Relaxed structures from a DFT study of these cases:
- N on Si's site with added H near the interface of Si4O5N2 on Si(001)
- N on Si's site near the interface of Si4O5N2 on Si(001)

They can include metastable forms and reference structures, such as a clean host or a free molecule. Learned potentials proposed many of the starting structures, and made any amorphous part.

A periodic cell (H7N23O54Si153, charge -2), relaxed in r2SCAN:
237
Lattice="11.5491 0 0 0 11.5491 0 -0.5436 -0.5228 28.8671" pbc="T T T"
O 10.906 7.287 0.113
O 3.307 11.333 0.304
O 0.415 11.357 0.276
Si 9.301 3.836 0.548
Si 10.32 11.42 0.508
O 5.162 6.039 0.591
Si 4.947 11.262 0.631
Si 2.201 3.584 0.669
Si 4.58 7.547 0.65
Si 5.19 3.299 0.828
Si 9.474 7.454 0.982
Si 2.284 7.609 1.024
Si 1.856 11.369 1.119
Si 9.568 1.792 1.806
O 5.572 8.099 1.815
Si 5.482 5.247 2.041
Si 1.803 5.548 2.033
Si 9.565 9.585 1.961
Si 5.489 1.471 2.131
Si 1.849 1.846 2.235
Si 9.391 5.519 2.204
Si 5.549 9.682 2.291
Si 1.835 9.448 2.393
Si 7.589 1.742 3.258
Si 11.362 1.873 3.41
Si 7.407 5.619 3.41
Si 11.406 5.58 3.425
Si 7.63 9.669 3.399
Si 3.663 5.581 3.514
Si 11.351 9.472 3.523
Si 3.709 1.747 3.639
Si 3.71 9.59 3.755
Si 7.5 3.671 4.746
Si 7.515 7.623 4.716
Si 11.374 -0.081 4.799
Si 7.594 -0.041 4.833
Si 11.363 7.515 4.824
Si 3.712 3.711 4.933
Si 11.385 3.723 4.86
Si 3.711 7.534 4.893
Si 3.665 -0.074 5.076
Si 9.488 -0.081 6.213
Si 1.751 3.711 6.25
Si 5.658 3.713 6.244
Si 9.423 3.729 6.171
Si 1.744 7.555 6.202
Si 5.658 7.581 6.204
Si 9.42 7.555 6.153
Si 1.682 -0.093 6.274
Si 5.676 -0.084 6.267
Si 9.457 9.501 7.523
Si 1.736 1.811 7.632
Si 5.648 1.822 7.642
Si 9.466 1.829 7.583
Si 1.753 5.654 7.597
Si 5.66 5.661 7.586
Si 9.439 5.656 7.555
Si 1.721 9.491 7.553
Si 5.638 9.504 7.58
Si 3.704 5.675 8.948
Si 3.66 9.514 8.895
Si 7.566 9.508 8.94
Si 11.367 9.507 8.925
Si 3.684 1.814 8.959
Si 7.575 1.805 8.993
Si 11.369 1.818 8.98
Si 7.562 5.671 8.978
Si 11.366 5.668 8.953
Si -0.165 -0.129 10.321
Si 3.693 -0.134 10.284
Si 7.583 -0.144 10.348
Si -0.175 3.738 10.327
Si 3.659 3.743 10.327
Si 7.555 3.741 10.332
Si -0.157 7.618 10.314
Si 3.666 7.623 10.305
Si 7.584 7.612 10.337
Si 5.604 3.722 11.649
Si 5.613 7.677 11.624
Si 5.608 -0.155 11.652
Si 9.507 -0.187 11.741
Si 1.785 -0.101 11.658
Si 9.474 3.711 11.702
Si 1.722 3.768 11.72
Si 1.748 7.622 11.71
Si 9.514 7.632 11.716
Si 5.517 5.722 12.878
Si 1.75 1.807 13.049
Si 5.577 1.763 12.99
Si 9.545 5.672 12.997
Si 9.439 1.766 13.052
Si 1.659 5.705 13.113
Si 5.718 9.541 13.111
Si 1.874 9.569 13.062
Si 9.616 9.479 13.217
Si 7.499 5.784 14.066
Si 3.664 5.707 14.33
Si -0.191 1.747 14.403
Si 7.475 1.709 14.378
Si 3.69 1.824 14.397
Si 3.791 9.489 14.469
Si -0.252 5.565 14.614
Si 0.09 9.491 14.579
Si 7.642 9.598 14.55
Si 7.295 3.84 15.272
Si 7.593 7.527 15.635
Si 3.629 3.791 15.71
Si -0.157 -0.116 15.811
Si 3.749 -0.084 15.769
Si 3.53 7.536 15.811
Si 11.246 3.534 15.875
N 11.184 6.772 15.928
Si 7.639 -0.032 16.061
Si 0.989 7.897 16.221
Si 9.017 3.758 16.739
Si 9.619 6.919 16.715
Si 5.602 4.454 16.79
Si 5.696 6.814 16.918
Si 1.781 0.224 17.006
H 1.845 1.715 17.049
Si 1.707 4.082 17.052
Si 5.57 -0.036 17.269
H 1.618 5.55 17.287
N 9.178 5.335 17.389
Si 9.688 -0.06 17.46
O 8.25 2.68 17.788
O 1.036 8.277 17.845
O 5.315 10.096 18.127
O 6.012 3.937 18.342
N 9.812 7.525 18.361
O 9.543 10.153 18.39
N 5.614 1.31 18.45
O 2.072 3.505 18.549
O 6.167 6.948 18.507
O 10.198 1.067 18.581
Si 6.848 2.574 18.612
Si 9.611 5.904 18.903
Si 1.808 -0.049 19.329
O 3.256 8.663 19.284
Si 9.403 8.855 19.341
O 10.991 5.227 19.42
Si 1.62 8.44 19.354
Si 4.344 9.877 19.427
N 3.521 -0.151 19.615
Si 4.512 1.255 19.811
Si 7.08 7.038 19.838
N 7.794 8.625 19.917
N 1.006 1.445 19.999
N 1.104 10.01 19.97
Si 10.83 1.276 20.07
O 7.343 2.314 20.129
Si 1.915 2.974 20.055
N 8.411 5.889 20.095
O 1.207 7.078 20.257
N 3.462 2.457 20.626
O 7.495 -0.344 20.73
Si 0.382 5.666 20.666
O 10.354 8.975 20.715
O 5.351 9.572 20.67
O 10.123 2.473 20.912
O 1.322 4.307 20.904
H 6.125 6.857 20.933
O 10.543 -0.041 20.965
Si 6.959 9.689 20.953
Si -0.137 10.159 21.146
Si 7.018 1.138 21.219
N 5.344 1.074 21.368
Si 8.984 5.631 21.688
N 10.738 5.883 21.952
H 2.901 0.438 22.122
Si 3.864 1.54 22.098
O 8.605 4.143 22.208
Si 9.216 2.651 22.262
O 7.981 1.598 22.438
O 8.078 6.677 22.532
O 7.251 9.237 22.502
O 0.56 10.315 22.625
O 5.612 7.411 23.349
Si 7.197 7.809 23.267
O 10.122 2.459 23.578
Si 10.949 6.177 23.649
O 3.926 2.018 23.657
H 1.307 4.817 23.654
O 10.777 7.765 24.001
Si 0.998 10.863 24.118
H 7.043 4.407 24.287
N 0.844 5.479 24.263
O 3.212 8.086 24.323
O 2.495 -0.085 24.384
O 9.641 5.554 24.408
O 0.024 0.53 24.537
Si 4.693 7.511 24.678
Si 3.564 1.02 24.931
Si 10.486 1.654 24.926
N 7.816 7.764 24.87
N 7.095 4.963 25.129
N 0.865 9.471 25.101
Si 8.373 6.098 25.271
Si 10.888 8.747 25.298
O 4.903 0.253 25.419
O 4.587 6.026 25.361
O 9.777 9.91 25.414
Si 2.183 8.494 25.535
O 9.22 0.915 25.614
N 5.364 8.626 25.801
Si 1.334 5.539 25.926
O 11.058 2.743 25.962
Si 7.048 8.837 26.003
N 7.268 10.559 26.01
O 3.023 1.936 26.147
Si 5.727 5.143 26.148
O 1.808 7.062 26.199
Si 8.899 11.007 26.248
O 2.463 4.453 26.342
O 2.947 9.375 26.641
Si 5.927 -0.081 26.655
O 10.877 7.886 26.658
N 5.09 3.673 26.773
N 8.856 6.157 26.896
Si 3.394 3.291 27.007
N -0.012 5.239 26.96
Si 4.445 9.105 27.166
O 6.481 1.304 27.287
Si -0.391 3.598 27.329
O 6.291 6.035 27.391
Si 10.446 6.495 27.383
O 7.455 8.379 27.512
O 9.232 10.989 27.834
Si 6.067 2.758 27.927
Si 7.627 6.795 27.923
N 5.095 10.537 27.874
O 0.724 2.855 28.212
O 4.373 7.88 28.196
O 9.862 3.569 28.256
O 7.425 3.454 28.46
H 1.208 7.336 28.54
N 3.188 3.015 28.72

A periodic cell (H7N23O54Si153, charge +2), relaxed in r2SCAN:
237
Lattice="11.5491 0 0 0 11.5491 0 -0.5436 -0.5228 28.8671" pbc="T T T"
O 10.895 7.293 0.143
O 0.386 11.348 0.305
O 3.294 11.321 0.321
Si 10.29 11.419 0.49
Si 9.288 3.846 0.564
O 5.153 6.027 0.599
Si 4.937 11.247 0.617
Si 2.19 3.562 0.652
Si 4.57 7.537 0.652
Si 5.189 3.286 0.819
Si 9.452 7.445 0.983
Si 2.268 7.592 1.015
Si 1.838 11.352 1.119
Si 9.547 1.789 1.808
O 5.536 8.075 1.852
Si 5.463 5.233 2.041
Si 1.783 5.528 2.024
Si 9.535 9.577 1.954
Si 5.471 1.457 2.131
Si 1.828 1.829 2.233
Si 9.36 5.519 2.226
Si 5.518 9.667 2.291
Si 1.81 9.426 2.385
Si 7.567 1.721 3.265
Si 11.338 1.859 3.409
Si 7.375 5.602 3.427
Si 11.387 5.559 3.424
Si 7.6 9.656 3.397
Si 3.637 5.557 3.512
Si 11.322 9.457 3.511
Si 3.685 1.724 3.634
Si 3.678 9.573 3.754
Si 7.473 3.643 4.748
Si 7.476 7.61 4.709
Si 7.559 -0.059 4.832
Si 11.336 7.498 4.807
Si 11.342 11.451 4.787
Si 3.682 3.682 4.927
Si 11.358 3.703 4.86
Si 3.682 7.512 4.878
Si 3.628 -0.092 5.071
Si 9.388 7.531 6.132
Si 9.456 -0.102 6.203
Si 1.722 3.683 6.244
Si 5.62 3.662 6.244
Si 9.394 3.699 6.17
Si 1.714 7.535 6.184
Si 5.62 7.553 6.197
Si 1.645 -0.107 6.264
Si 5.64 -0.106 6.258
Si 9.394 5.633 7.542
Si 1.684 9.475 7.534
Si 9.422 9.472 7.508
Si 1.695 1.786 7.633
Si 9.429 1.797 7.589
Si 1.719 5.632 7.58
Si 5.623 5.622 7.57
Si 5.595 9.481 7.564
Si 5.601 1.776 7.668
Si 3.664 5.634 8.927
Si 11.327 5.639 8.927
Si 3.619 9.498 8.874
Si 7.521 9.478 8.914
Si 11.332 9.482 8.901
Si 3.621 1.762 8.988
Si 7.542 1.773 9.008
Si 11.335 1.786 8.982
Si 7.515 5.63 8.961
Si 11.343 -0.172 10.316
Si 3.627 3.712 10.32
Si 7.528 3.719 10.34
Si 11.341 3.715 10.308
Si 3.634 7.6 10.256
Si 7.499 7.575 10.295
Si 11.344 7.591 10.278
Si 3.607 11.354 10.323
Si 7.524 11.357 10.338
Si 5.551 -0.173 11.645
Si 5.57 3.705 11.648
Si 9.434 7.607 11.639
Si 5.545 7.662 11.623
Si 9.458 -0.195 11.72
Si 1.685 3.698 11.704
Si 9.463 3.691 11.702
Si 1.719 7.566 11.652
Si 1.688 11.335 11.734
Si 5.487 5.706 12.88
Si 5.572 1.746 12.98
Si 9.409 1.743 13.047
Si 1.677 5.664 13.045
Si 9.491 5.687 12.958
Si 1.711 1.744 13.052
Si 9.427 9.434 13.146
Si 5.59 9.534 13.107
Si 1.721 9.39 13.159
Si 7.472 5.81 14.059
Si 3.624 5.681 14.34
Si -0.223 1.646 14.397
Si 7.459 1.746 14.382
Si 3.68 1.787 14.362
Si -0.229 5.715 14.484
Si 3.683 9.488 14.505
Si 7.514 9.659 14.529
Si -0.224 9.145 14.567
Si 7.301 3.884 15.285
N -0.257 7.387 15.643
Si 7.548 7.588 15.587
Si 3.668 3.74 15.703
Si 3.739 -0.069 15.805
Si 11.199 3.581 15.795
Si 3.595 7.525 15.827
Si -0.216 11.22 15.837
Si 7.616 0.03 16.057
Si 9.041 3.898 16.735
Si 9.623 7.154 16.687
Si 1.32 7.268 16.709
Si 5.612 4.465 16.826
H 1.665 1.721 16.94
Si 1.74 0.094 17.021
Si 1.71 3.407 16.961
Si 5.726 6.831 16.962
H 1.2 5.841 17.139
Si 5.585 0.011 17.306
N 9.394 5.506 17.283
Si 9.665 -0.006 17.49
O 8.312 2.857 17.822
O 1.167 8.241 18.005
O 5.361 10.142 18.155
N 9.86 7.685 18.323
N 5.648 1.385 18.431
O 6.03 3.992 18.37
O 10.256 1.155 18.52
O 2.009 3.616 18.533
O 6.255 6.982 18.498
O 9.443 10.271 18.46
Si 6.899 2.639 18.633
Si 9.729 6.045 18.868
Si 1.85 -0.001 19.396
O 11.123 5.415 19.386
O 3.341 8.713 19.371
Si 9.398 8.952 19.39
Si 1.724 8.482 19.533
Si 4.408 9.944 19.481
N 3.566 -0.081 19.586
Si 4.553 1.334 19.815
Si 7.139 7.061 19.867
Si 10.853 1.344 20.045
N 1.04 1.505 19.962
N 8.512 5.949 20.036
N 7.809 8.66 19.96
N 1.166 10.065 20.04
O 7.407 2.323 20.118
Si 1.94 3.036 20.073
O 1.313 7.14 20.421
N 3.493 2.525 20.602
Si 0.438 5.733 20.731
O 10.387 9.037 20.72
O 5.391 9.652 20.726
O 7.535 -0.309 20.767
O 10.569 0.013 20.902
O 10.159 2.533 20.889
O 1.351 4.347 20.909
H 6.152 6.813 20.913
Si 6.997 9.732 21.021
Si 7.06 1.176 21.242
Si -0.121 10.225 21.186
N 5.378 1.15 21.353
Si 9.031 5.673 21.674
N 10.77 5.911 21.966
H 2.922 0.504 22.087
Si 3.896 1.599 22.107
O 8.627 4.184 22.159
Si 9.257 2.702 22.261
O 8.021 1.652 22.445
O 8.099 6.732 22.466
O 7.287 9.268 22.551
O 0.532 10.392 22.658
O 5.635 7.423 23.34
Si 7.22 7.817 23.285
O 10.172 2.491 23.561
O 3.956 2.046 23.663
Si 10.963 6.182 23.682
H 1.177 4.664 23.753
O 10.811 7.763 24.04
Si 1 10.906 24.165
H 7.054 4.386 24.303
N 0.851 5.464 24.28
O 3.226 8.098 24.315
O 2.508 -0.054 24.36
O 9.626 5.555 24.379
O 0.044 0.578 24.597
Si 4.703 7.51 24.669
Si 3.576 1.037 24.936
Si 10.476 1.689 24.937
N 7.837 7.753 24.879
N 7.101 4.955 25.137
N 0.876 9.496 25.114
O 4.593 6.023 25.347
Si 8.38 6.085 25.284
Si 10.902 8.765 25.327
O 4.907 0.263 25.425
O 9.787 9.927 25.411
Si 2.197 8.508 25.526
O 9.198 0.932 25.578
N 5.378 8.612 25.807
Si 1.339 5.551 25.945
O 10.991 2.795 25.98
Si 7.06 8.832 26.009
N 7.269 10.556 26.009
O 3.018 1.95 26.143
Si 5.725 5.142 26.144
O 1.797 7.081 26.184
Si 8.896 11.025 26.228
O 2.467 4.469 26.372
O 2.961 9.374 26.644
Si 5.931 -0.084 26.656
O 10.872 7.917 26.697
N 5.09 3.672 26.781
N 8.868 6.15 26.907
Si 3.394 3.296 27.009
N 0 5.26 26.995
Si 4.456 9.093 27.164
O 6.484 1.297 27.301
Si -0.401 3.625 27.351
O 6.287 6.032 27.392
Si 10.451 6.514 27.405
O 7.466 8.375 27.521
O 9.226 11.024 27.821
Si 6.073 2.755 27.918
Si 7.623 6.788 27.917
N 5.098 10.531 27.88
O 0.716 2.836 28.2
O 4.379 7.885 28.218
O 9.888 3.614 28.332
O 7.427 3.45 28.467
H 1.194 7.316 28.531
N 3.183 3.001 28.728

A periodic cell (H7N23O54Si153), relaxed in r2SCAN:
237
Lattice="11.5491 0 0 0 11.5491 0 -0.5436 -0.5228 28.8671" pbc="T T T"
O 10.882 7.292 0.146
O 0.368 11.35 0.302
O 3.28 11.32 0.317
Si 10.273 11.42 0.497
Si 2.185 3.559 0.648
Si 9.279 3.847 0.571
O 5.141 6.024 0.595
Si 4.557 7.533 0.648
Si 4.923 11.246 0.62
Si 5.186 3.286 0.818
Si 9.436 7.444 0.985
Si 2.254 7.585 1.011
Si 1.822 11.349 1.118
Si 9.53 1.788 1.817
O 5.527 8.073 1.842
Si 5.449 5.233 2.042
Si 1.769 5.522 2.021
Si 9.515 9.576 1.957
Si 5.456 1.457 2.132
Si 1.814 1.826 2.231
Si 9.341 5.52 2.229
Si 5.5 9.663 2.293
Si 1.788 9.419 2.377
Si 7.548 1.716 3.276
Si 11.325 1.854 3.415
Si 7.358 5.601 3.432
Si 11.371 5.554 3.425
Si 7.579 9.652 3.402
Si 3.62 5.551 3.511
Si 11.304 9.45 3.512
Si 3.668 1.718 3.636
Si 3.653 9.56 3.745
Si 7.456 7.607 4.718
Si 7.534 -0.068 4.842
Si 7.454 3.644 4.754
Si 11.317 7.493 4.813
Si 11.321 11.441 4.791
Si 3.663 3.678 4.929
Si 11.341 3.699 4.864
Si 3.659 7.505 4.88
Si 3.601 11.44 5.062
Si 9.369 7.525 6.142
Si 9.434 -0.113 6.21
Si 1.705 3.678 6.249
Si 5.599 3.663 6.247
Si 9.377 3.696 6.175
Si 1.693 7.525 6.192
Si 5.594 7.547 6.2
Si 1.625 11.427 6.266
Si 5.603 11.42 6.259
Si 1.66 9.462 7.548
Si 9.4 9.464 7.524
Si 1.675 1.774 7.629
Si 5.561 1.761 7.645
Si 9.407 1.791 7.588
Si 1.696 5.625 7.593
Si 5.595 5.624 7.58
Si 9.373 5.627 7.553
Si 5.565 9.462 7.582
Si 3.638 5.639 8.947
Si 11.305 5.634 8.944
Si 3.588 9.477 8.9
Si 7.496 9.453 8.931
Si 11.31 9.468 8.922
Si 7.494 1.742 8.973
Si 3.599 1.767 8.985
Si 11.318 1.775 8.977
Si 7.488 5.625 8.967
Si 11.334 -0.174 10.321
Si 3.576 3.715 10.332
Si 7.451 3.678 10.291
Si 11.311 3.697 10.307
Si 3.58 7.587 10.31
Si 7.49 7.557 10.33
Si 11.318 7.58 10.31
Si 7.515 11.349 10.334
Si 3.607 11.361 10.312
Si 5.548 -0.181 11.646
Si 9.373 3.62 11.615
Si 5.519 7.644 11.639
Si 1.704 -0.192 11.716
Si 5.523 3.702 11.652
Si 1.642 3.755 11.732
Si 1.66 7.558 11.736
Si 9.424 7.558 11.693
Si 9.446 11.309 11.723
Si 9.402 5.547 12.889
Si 5.396 5.694 12.907
Si 5.553 1.74 12.986
Si 9.379 1.716 13.017
Si 1.713 1.773 13.024
Si 5.624 9.529 13.108
Si 1.475 5.664 13.169
Si 9.492 9.422 13.184
Si 1.723 9.46 13.162
Si 7.412 5.776 14.03
Si -0.226 1.679 14.34
Si 7.447 1.714 14.381
Si 3.66 1.813 14.375
Si 3.512 5.718 14.359
Si 3.713 9.502 14.479
Si 7.553 9.59 14.535
Si 11.022 5.539 14.583
Si -0.143 9.34 14.659
Si 7.297 3.855 15.278
Si 7.712 7.508 15.589
Si 3.642 3.778 15.717
Si -0.201 -0.163 15.784
Si 3.736 -0.064 15.8
Si 11.156 3.478 15.775
Si 3.644 7.571 15.844
N -0.064 8.097 15.875
Si 7.623 -0.02 16.05
Si 9.945 7.015 16.45
Si 9.038 3.834 16.743
Si 1.35 7.539 16.712
Si 5.621 4.471 16.808
Si 5.819 6.842 16.912
Si 1.74 0.11 17.028
H 1.745 1.736 16.987
Si 1.675 3.42 16.955
H 1.102 6.073 16.963
Si 5.588 -0.011 17.294
N 9.388 5.404 17.31
Si 9.704 0.019 17.453
O 8.277 2.764 17.792
N 9.946 7.614 18.22
O 1.347 8.275 18.161
O 5.352 10.125 18.156
N 5.654 1.362 18.434
O 6.02 3.981 18.358
O 9.611 10.246 18.38
O 10.248 1.161 18.54
O 1.962 3.639 18.54
O 6.272 6.987 18.484
Si 6.883 2.628 18.621
Si 9.752 6.031 18.817
Si 9.519 8.895 19.257
Si 1.874 -0.017 19.417
O 11.143 5.418 19.416
Si 4.467 9.946 19.529
N 3.591 -0.093 19.607
O 3.448 8.684 19.587
Si 1.827 8.471 19.675
Si 4.564 1.325 19.806
Si 7.2 7.111 19.811
N 7.905 8.699 19.866
Si 10.865 1.327 20.045
N 1.053 1.495 19.979
N 8.546 5.983 20.03
O 7.385 2.366 20.127
Si 1.936 3.035 20.068
N 1.248 10.068 20.14
O 1.368 7.125 20.544
N 3.5 2.522 20.592
Si 0.456 5.729 20.749
O 10.45 9.003 20.655
O 5.512 9.711 20.733
O 7.615 -0.262 20.753
O 10.585 -0.007 20.903
O 10.171 2.513 20.902
O 1.362 4.332 20.943
H 6.236 6.935 20.896
Si 7.125 9.754 20.962
Si 7.072 1.198 21.231
Si -0.11 10.202 21.181
N 5.39 1.146 21.355
Si 9.046 5.681 21.647
N 10.778 5.906 21.983
H 2.931 0.501 22.09
Si 3.904 1.597 22.09
O 8.65 4.192 22.152
Si 9.263 2.707 22.255
O 8.013 1.677 22.454
O 8.115 6.696 22.504
O 7.404 9.261 22.498
O 0.473 10.372 22.696
O 5.654 7.487 23.327
Si 7.255 7.834 23.257
O 10.17 2.489 23.567
O 3.954 2.044 23.655
H 1.266 4.75 23.713
Si 10.963 6.179 23.683
O 10.803 7.761 24.054
Si 0.981 10.903 24.171
H 7.059 4.409 24.284
N 0.854 5.47 24.292
O 3.226 8.105 24.316
O 2.492 -0.054 24.36
O 9.648 5.548 24.417
O 0.041 0.581 24.633
Si 4.714 7.53 24.651
Si 3.566 1.038 24.921
Si 10.466 1.692 24.94
N 7.839 7.763 24.873
N 7.109 4.956 25.133
N 0.873 9.497 25.133
O 4.608 6.032 25.314
Si 8.383 6.094 25.277
Si 10.899 8.763 25.335
O 4.891 0.257 25.425
O 9.784 9.928 25.427
Si 2.196 8.51 25.53
O 9.185 0.934 25.582
N 5.377 8.617 25.808
Si 1.338 5.557 25.949
O 10.963 2.8 25.992
Si 7.06 8.835 26.002
N 7.261 10.559 26.007
O 3.017 1.957 26.133
Si 5.727 5.148 26.128
O 1.806 7.084 26.198
Si 8.887 11.028 26.232
O 2.47 4.479 26.378
O 2.963 9.379 26.644
Si 5.918 -0.085 26.653
O 10.87 7.919 26.708
N 5.088 3.681 26.774
N 8.859 6.156 26.908
Si 3.392 3.298 27.005
N -0.003 5.266 26.999
Si 4.455 9.092 27.165
O 6.469 1.3 27.293
Si -0.408 3.631 27.357
O 6.279 6.037 27.382
Si 10.443 6.516 27.409
O 7.459 8.38 27.517
O 9.207 11.03 27.827
Si 6.068 2.761 27.913
Si 7.614 6.792 27.914
N 5.093 10.53 27.883
O 0.717 2.836 28.189
O 4.37 7.878 28.212
O 7.432 3.446 28.449
O 9.896 3.627 28.357
H 1.186 7.304 28.524
N 3.181 2.997 28.722

A periodic cell (H7N23O54Si153), relaxed in r2SCAN:
237
Lattice="11.5491 0 0 0 11.5491 0 -0.5436 -0.5228 28.8671" pbc="T T T"
O 10.905 7.284 0.136
O 0.396 11.348 0.309
O 3.306 11.319 0.325
Si 10.3 11.415 0.504
Si 9.301 3.839 0.558
O 5.165 6.027 0.599
Si 4.949 11.25 0.624
Si 2.202 3.561 0.651
Si 4.584 7.537 0.655
Si 5.197 3.286 0.816
Si 9.464 7.442 0.983
Si 2.283 7.587 1.022
Si 1.849 11.35 1.127
Si 9.561 1.788 1.817
O 5.56 8.077 1.844
Si 5.477 5.231 2.042
Si 1.803 5.523 2.031
Si 9.549 9.572 1.964
Si 5.485 1.461 2.134
Si 1.845 1.829 2.237
Si 9.379 5.514 2.221
Si 5.535 9.667 2.296
Si 1.823 9.423 2.389
Si 7.58 1.719 3.277
Si 11.356 1.858 3.417
Si 7.395 5.598 3.427
Si 11.404 5.556 3.428
Si 7.614 9.653 3.41
Si 3.658 5.552 3.521
Si 11.338 9.451 3.519
Si 3.701 1.722 3.643
Si 3.692 9.565 3.756
Si 7.495 7.604 4.721
Si 7.572 -0.063 4.848
Si 7.496 3.646 4.757
Si 11.354 7.493 4.818
Si 11.358 11.446 4.794
Si 3.707 3.679 4.942
Si 11.381 3.702 4.868
Si 3.7 7.507 4.889
Si 3.641 11.448 5.074
Si 9.409 7.529 6.148
Si 9.476 -0.103 6.214
Si 9.421 3.7 6.179
Si 1.732 7.526 6.197
Si 5.638 7.549 6.21
Si 1.745 3.679 6.256
Si 5.65 3.664 6.259
Si 1.661 11.432 6.273
Si 5.645 11.433 6.273
Si 1.7 9.465 7.549
Si 9.446 9.473 7.525
Si 1.713 1.777 7.64
Si 9.46 1.799 7.597
Si 1.74 5.626 7.599
Si 5.647 5.625 7.594
Si 9.422 5.63 7.558
Si 5.611 9.471 7.588
Si 5.619 1.772 7.673
Si 3.629 9.485 8.898
Si 7.547 9.472 8.933
Si 11.354 9.475 8.928
Si 7.566 1.747 9.001
Si 3.64 1.779 8.993
Si 11.362 1.782 9.001
Si 3.684 5.638 8.952
Si 7.547 5.629 8.98
Si 11.351 5.636 8.953
Si -0.162 -0.174 10.338
Si 3.659 -0.179 10.309
Si 7.516 3.689 10.318
Si 11.348 3.71 10.333
Si -0.176 7.584 10.314
Si 3.637 7.592 10.302
Si 7.56 7.577 10.322
Si 3.6 3.723 10.35
Si 7.592 11.349 10.366
Si 5.602 -0.159 11.639
Si 5.563 3.692 11.638
Si 5.59 7.663 11.613
Si 1.765 -0.162 11.719
Si 9.43 3.626 11.673
Si 1.721 7.579 11.73
Si 9.486 7.572 11.706
Si 1.663 3.773 11.778
Si 9.529 11.275 11.78
Si 5.436 5.699 12.844
Si 9.443 5.587 12.931
Si 5.552 1.75 13
Si 9.43 1.697 13.05
Si 1.725 1.783 13.061
Si 1.844 9.484 13.137
Si 5.735 9.543 13.079
Si 1.52 5.72 13.207
Si 9.664 9.358 13.27
Si 7.415 5.736 14.018
Si 3.601 5.735 14.324
Si -0.202 1.638 14.407
Si 7.461 1.674 14.364
Si 3.663 1.846 14.415
Si 3.838 9.543 14.447
Si 7.655 9.588 14.532
Si 11.027 5.593 14.672
Si 0.133 9.164 14.75
Si 7.285 3.808 15.261
Si 7.554 7.494 15.56
Si 3.598 3.838 15.724
Si -0.104 -0.279 15.8
Si 3.764 -0.059 15.793
Si 11.204 3.476 15.837
Si 3.802 7.603 15.783
Si 7.659 -0.042 16.055
Si 9.565 6.783 16.557
Si 1.576 7.556 16.591
Si 9.013 3.693 16.73
Si 5.608 4.435 16.79
Si 5.787 6.79 16.938
Si 1.788 0.209 17.03
H 1.796 1.706 17.013
Si 1.629 4.213 16.988
N 1.308 5.938 17.146
Si 5.598 -0.04 17.28
Si 9.745 -0.061 17.423
N 9.194 5.264 17.395
O 8.238 2.62 17.754
H 0.638 6.002 17.914
O 1.272 8.415 17.96
O 5.343 10.095 18.134
N 9.862 7.507 18.203
O 6.029 3.94 18.333
O 9.594 10.155 18.336
N 5.637 1.317 18.434
O 10.247 1.081 18.525
O 1.952 3.66 18.505
O 6.241 6.952 18.507
Si 6.857 2.57 18.611
Si 9.651 5.929 18.867
Si 9.477 8.838 19.248
Si 1.857 -0.027 19.364
O 11.055 5.32 19.419
Si 1.756 8.484 19.514
O 3.388 8.656 19.46
Si 4.428 9.911 19.487
N 3.572 -0.13 19.615
Si 4.537 1.29 19.795
Si 7.145 7.083 19.845
N 7.873 8.66 19.871
Si 10.859 1.289 20.031
N 1.036 1.485 19.966
Si 1.92 3.032 20.003
O 7.359 2.35 20.125
N 8.483 5.95 20.084
N 1.206 10.047 20.068
O 1.28 7.106 20.343
N 3.481 2.509 20.554
O 10.438 8.955 20.617
O 7.561 -0.29 20.732
Si 0.425 5.702 20.715
O 5.465 9.64 20.7
O 10.569 -0.044 20.898
O 10.138 2.471 20.879
O 1.344 4.329 20.914
H 6.182 6.922 20.931
Si 7.075 9.729 20.949
Si -0.116 10.166 21.146
Si 7.038 1.178 21.224
N 5.358 1.127 21.353
Si 9.029 5.659 21.688
N 10.772 5.906 21.972
H 2.877 0.524 22.079
Si 3.869 1.601 22.069
Si 9.25 2.666 22.245
O 8.652 4.163 22.173
O 7.995 1.642 22.442
O 8.101 6.683 22.53
O 7.369 9.249 22.487
O 0.494 10.328 22.658
O 5.646 7.472 23.338
Si 7.242 7.831 23.267
O 3.939 2.041 23.639
O 10.161 2.458 23.554
H 1.278 4.758 23.697
Si 10.971 6.18 23.675
O 10.801 7.763 24.038
Si 0.995 10.878 24.133
O 2.503 -0.072 24.347
H 7.065 4.404 24.291
N 0.864 5.475 24.279
O 3.231 8.102 24.322
O 9.654 5.55 24.41
O 0.045 0.552 24.584
Si 4.715 7.527 24.665
Si 3.571 1.03 24.906
Si 10.488 1.67 24.925
N 7.84 7.768 24.877
N 7.113 4.961 25.133
N 0.881 9.485 25.117
O 4.611 6.033 25.333
Si 8.389 6.097 25.274
Si 10.906 8.758 25.325
O 4.903 0.259 25.414
O 9.791 9.919 25.429
Si 2.201 8.504 25.534
O 9.215 0.927 25.599
N 5.382 8.622 25.812
Si 1.348 5.549 25.94
O 11.02 2.776 25.966
Si 7.065 8.838 26.009
N 7.273 10.561 26.011
O 3.028 1.946 26.126
Si 5.736 5.148 26.136
O 1.817 7.074 26.2
Si 8.902 11.021 26.241
O 2.476 4.466 26.365
Si 5.927 -0.08 26.646
O 10.887 7.906 26.694
O 2.964 9.374 26.651
N 5.098 3.678 26.774
N 8.87 6.157 26.903
Si 3.403 3.289 26.997
N 0.004 5.251 26.983
Si 4.46 9.098 27.169
O 6.482 1.303 27.287
Si -0.392 3.613 27.336
O 6.293 6.035 27.388
Si 10.457 6.506 27.398
O 7.468 8.38 27.522
O 9.226 11.014 27.835
Si 6.077 2.759 27.914
Si 7.63 6.792 27.917
N 5.102 10.538 27.879
O 0.722 2.837 28.201
O 4.387 7.885 28.219
O 9.886 3.595 28.303
O 7.432 3.447 28.468
H 1.21 7.301 28.536
N 3.192 2.995 28.717
